Computed values

[rev-vdW-DF2//r2SCAN+rVV10] amorphous InGaZnO4 with 6.9 OH groups per square nanometer, reaction O-H* + AlMe3 → O-AlMe2* + CH4 (first ligand exchange), lateral cell area of 1.16 nm² (remark: r2SCAN+rVV10 missed its lab check on barriers; one patch of a glass that a learned potential made): Ea (relative to the adsorbed state) = 0.39 eV, ETS relative to separated reactants = -1.19 eV, Eb,rev referenced to the adsorbed products = 1.88 eV
[HSE06-D3(BJ)//r2SCAN+rVV10] otherwise Cl-covered Ge(001)-2×1, reaction GeH4(g) → GeH3* + H* (dissociative adsorption) at the two atoms of one dimer (bare Ge and bare Ge), 2.56 nm² cell (remark: r2SCAN+rVV10 missed its lab check on barriers): Ea (relative to the adsorbed state) = 1.03 eV, ETS relative to separated reactants = 0.30 eV
[optB88-vdW//r2SCAN+rVV10] methylated amorphous SiO2 (a model of SiOCH), with 2.8 Si-CH3 and 1.4 OH per nm², reaction O-H* + Ru(cymene)(chd) → O-Ru(chd)(cymene·H)* (Ru(cymene)(chd) = (1,3-cyclohexadiene)(p-cymene)ruthenium), 1.45 nm² cell (remark: r2SCAN+rVV10 missed its lab check on barriers; a lower path may exist; one patch of a glass that a learned potential made; the slab may have a lower form): activation energy Ea referenced to the adsorbed state = 1.59 eV, ETS relative to the separated reactants = 0.36 eV
[HSE06-D3(BJ)//r2SCAN+rVV10 with a CCSD(T) cluster correction] Si(100)-(2×1), with one Cl on each dimer atom, etch step (*Si)2(*SiCl)SiCl + H2O(g) → (*Si)2(*SiCl)Si(OH) + HCl(g) (H2O replacing Cl), 1.18 nm² cell (remark: r2SCAN+rVV10 missed its lab check on barriers): forward barrier from the adsorbed state = 0.93 eV, TS energy relative to isolated reactants = 0.64 eV, reverse activation barrier with respect to the adsorbed final state = 0.41 eV, ΔE_overall (maximum of later-state minus earlier-state energy, incl. desorption) = 0.93 eV
[r2SCAN+rVV10] (100) HfF4 surface, ligand transfer F* + SiCl4 → Cl* + SiFCl3, which hands Cl to a top Hf atom (originally bonded to 6 F), A = 1.52 nm² per surface cell (remark: this method missed its lab check on barriers): activation energy Ea, referenced to the adsorbed state = 0.85 eV, transition state energy with respect to the separated reactants = 0.24 eV, reverse barrier height referenced to the adsorbed products = 0.97 eV, max_(i<j) (Ej − Ei) along the reaction path, including desorption = 0.85 eV
[r2SCAN+rVV10] bare Mo(110), reaction Mo(CO)6 → Mo(CO)6* (between the inhibitors) at a full inhibitor layer of butylamine (bound by BuNH2 → C4H10N* + ½ H2; 5.9 per nm²), less one molecule per cell,, 1.54 nm² cell (remark: not checked against measurements; its electronic state is in doubt; the top may be a constrained point on the way into the layer): activation energy Ea referenced to the adsorbed state = 1.58 eV
[ωB97M-V//r2SCAN+rVV10] AlN(0001) with three NH2 and one NH3 per four surface Al atoms, reaction N-H* + MoO2(acac)2 → N-MoO(OH)(acac)2* (MoO2(acac)2 = bis(acetylacetonato)dioxomolybdenum), slab cell with a surface area of 1.00 nm² (remark: r2SCAN+rVV10 missed its lab check on barriers; a higher saddle may lie on the way; crowded by its periodic images; other bonds change too; the polar slab has an unscreened field): activation energy Ea referenced to the adsorbed state = 1.49 eV, ETS relative to the separated reactants = 0.37 eV
[r2SCAN+rVV10] amorphous Si3N4 film surface with NH2 and NH site densities of 4.3 and 4.3 nm⁻², respectively, reaction ZrCl4 → ZrCl3* + Cl*, slab cell with a surface area of 1.16 nm² (remark: this method missed its lab check on barriers; its edge-sharing tetrahedra may be unusually reactive; one patch of a glass that a learned potential made; the slab has a lower form): activation energy Ea referenced to the adsorbed state = 1.32 eV, ETS relative to the separated reactants = -0.76 eV
[RPBE//r2SCAN+rVV10] (100) surface of Si0.5Ge0.5 whose dimers each carry OH on silicon and H on germanium, on alternate sides of the row, etch step (*Ge)(*GeH)(*Si)Si(OH) + HF(g) → (*Ge)(*Si)SiF(OH) + *GeH2 (HF breaking the Si-Ge dimer bond), initial coordination shell of Si: O at 1.66 Å, Si at 2.36 Å, two Ge at 2.40 and 2.46 Å, rupture of the 2.46 Å bond, supercell area 1.22 nm² (remark: r2SCAN+rVV10 missed its lab check on barriers; one random arrangement of the alloy): forward barrier from the adsorbed state = 1.62 eV, TS energy relative to isolated reactants = 1.27 eV, Ea,rev = 2.15 eV
[optB88-vdW//r2SCAN+rVV10] Ru (0001), bare, reaction C5HF6O2* + H2O → Hhfac + OH* at a full inhibitor layer of hexafluoroacetylacetone (enol) (bound by Hhfac → C5HO2F6* + ½ H2; 2.5 per nm²), slab cell with a surface area of 1.57 nm² (remark: r2SCAN+rVV10 missed its lab check on layers' densities and losses; includes a rearrangement of the surface): activation energy Ea referenced to the adsorbed state = 0.76 eV
[RPBE//r2SCAN+rVV10] bare W(110), reaction RuCp2 → C10H9Ru* + H* (by C-H scission; RuCp2 = bis(cyclopentadienyl)ruthenium), 1.13 nm² cell (remark: r2SCAN+rVV10 missed its lab check on barriers; crowded by its periodic images; the adsorbed molecule has a nearly broken bond): activation energy Ea referenced to the adsorbed state = -0.09 eV
[r2SCAN+rVV10] Cu2O(100) with 5.6 bridging OH per nm² (a model of copper's native oxide), reaction OH* + H2 → H* + H2O, 1.43 nm² cell (remark: this method missed its lab check on barriers): activation energy Ea referenced to the adsorbed state = 1.02 eV, ETS relative to the separated reactants = 0.94 eV
[RPBE//r2SCAN+rVV10] TiN(111), with a full layer of NH in the places of the next N, reaction N-TiCl3* + NH3 → N-TiCl2(NH2)* + HCl (co-reactant's ligand exchange; following N-H* + TiCl4 → N-TiCl3* + HCl; the grafted Ti is bonded to one N and two NH of the surface), lateral cell area of 0.93 nm² (remark: r2SCAN+rVV10 missed its lab check on barriers; a lower path may exist): Ea (relative to the adsorbed state) = 1.42 eV, ETS relative to separated reactants = 1.16 eV, Eb,rev referenced to the adsorbed products = 0.15 eV, ΔE‡_overall, largest rise from any state to a subsequent one, desorption step included = 1.42 eV
[r2SCAN+rVV10] clean GaN(10-10), reaction C3H8(g) → CH(CH3)2* + H* (dissociative adsorption; CH(CH3)2 goes to the Ga atom and H to the N atom) at two bonded surface atoms (bare Ga and bare N), 1.32 nm² cell (remark: this method missed its lab check on barriers): Ea (relative to the adsorbed state) = 1.18 eV, ETS relative to separated reactants = 0.64 eV, Ea,rev = 2.40 eV, overall barrier height, largest energy difference between any state and a later, higher one = 1.18 eV
[r2SCAN+rVV10] hydroxylated α-Al2O3(1-102), with 4.1 terminal OH and 4.1 bridging OH per nm², etch step *Al + *OH + HBr(g) → *Al-Br + H2O(g) (HBr turning OH into H2O), A = 1.22 nm² per surface cell (remark: not checked against measurements; no saddle was found): forward activation energy, relative to the initial state (IS) = 0.00 eV
[RPBE//r2SCAN+rVV10] otherwise hydrogen-covered 4H-SiC(000-1), reaction C2H5* → H* + C2H4(g) (β-hydride elimination; the group's β H atom goes to the C atom that bore the alkyl) at two neighbouring top atoms (C-C2H5 and C-H), lateral cell area of 0.98 nm² (remark: not checked against measurements; a lower path may exist): reaction barrier = 3.74 eV, Eb,rev referenced to the adsorbed products = 3.46 eV
[r2SCAN+rVV10] monoclinic ZrO2(001) with a bridging hydroxyl coverage of 7.5 OH/nm², reaction O-H* + Zr(NEtMe)4 → O-Zr(NEtMe)3* + HNEtMe (first ligand exchange), lateral cell area of 1.07 nm² (remark: this method missed its lab check on barriers; crowded by its periodic images): Ea (relative to the adsorbed state) = 0.04 eV, ETS relative to separated reactants = -2.30 eV, Eb,rev referenced to the adsorbed products = 0.28 eV
[r2SCAN+rVV10] H-passivated Si(001)-2×1, except at the reaction site, with a single Sb atom in the closest non-bonded top-layer site of the same type, reaction Cl* + H* → HCl(g) (recombinative desorption) at neighbouring atoms of two dimers in one row (Si-Cl and Si-H), bare Sb (no H), cell area 2.36 nm² (remark: this method missed its lab check on barriers): reaction barrier = 2.99 eV, Eb,rev referenced to the adsorbed products = 0.00 eV, ΔE‡_overall, largest rise from any state to a subsequent one, desorption step included = 3.17 eV
[r2SCAN+rVV10] clean InN (10-10), reaction Mg (adatom) + In (top layer) → Mg (top layer) + In (adatom) (an adatom's exchange into the top layer), lateral cell area of 1.61 nm² (remark: not checked against measurements): reaction barrier = 0.82 eV, reverse barrier from an intermediate = 1.65 eV
[HSE06-D3(BJ)//r2SCAN+rVV10] amorphous Ta2O5 surface bearing 4.7 OH groups per nm², reaction HfCp(NMe2)3 → Hf(C5H5)(NMe2)2* + NMe2* (HfCp(NMe2)3 = (cyclopentadienyl)tris(dimethylamido)hafnium), slab cell with a surface area of 1.27 nm² (remark: r2SCAN+rVV10 missed its lab check on barriers; one patch of a glass that a learned potential made; the slab has a lower form): activation energy Ea referenced to the adsorbed state = 0.29 eV, ETS relative to the separated reactants = -1.82 eV
[HSE06-D3(BJ)//r2SCAN+rVV10] clean a-HfO2, etch step SOCl2(g) → Cl (on 1 Hf) + SOCl (on 1 Hf and 1 O) (SOCl2 breaking its S-Cl bond), A = 1.19 nm² per surface cell (remark: not checked against measurements; one patch of a glass that a learned potential made): activation energy Ea, referenced to the adsorbed state = 0.39 eV, transition state energy with respect to the separated reactants = -1.08 eV, reverse reaction barrier = 1.96 eV
[HSE06-D3(BJ)//r2SCAN+rVV10] otherwise bare InN(10-10), reaction Mg(C5H5)2(g) + NH2* → NH(MgC5H5)* + C5H6(g) (exchange with a surface group; the two bonds swap partners) at a surface In atom, co-adsorbed H on an adjacent N, slab supercell with 1.61 nm² surface area per side (remark: not checked against measurements; a higher saddle may lie on the way; a lower path may exist; the saddle covers only a later part of the step; the surface rearranged as it relaxed): activation energy relative to the initial point of the path = 2.60 eV, ETS relative to separated reactants = -0.33 eV, Eb,rev referenced to the adsorbed products = 1.41 eV
[rev-vdW-DF2//r2SCAN+rVV10] Cu (110), bare, reaction aniline → NHPh* + H* (by N-H scission), slab cell with a surface area of 1.08 nm² (remark: r2SCAN+rVV10 missed its lab check on barriers): activation energy Ea referenced to the adsorbed state = 1.25 eV, ETS relative to the separated reactants = 0.03 eV